According to r2SCAN, trirutile Al2TeO6 has an Al c-axis RMS displacement at 298 K of 0.050 Å, a u_rms of Al perpendicular to c at 298 K of 0.058 Å, a Te c-axis RMS displacement at 298 K of 0.040 Å, a u_rms of Te perpendicular to c at 298 K of 0.045 Å, an O c-axis RMS displacement at 298 K of 0.056 Å and a u_rms of O perpendicular to c at 298 K of 0.065 Å.